{"compound": "La4Pd3Rh", "space_group": "P-1", "method": "r2SCAN", "a-axis length [Å]": 7.458, "cell parameter along the b axis [Å]": 7.473, "c lattice constant [Å]": 7.955, "mass per unit volume [g/cm3]": 8.075, "average distance from each atom to its closest neighbor [Å]": 2.968, "shortest La nearest-neighbour distance [Å]": 2.934}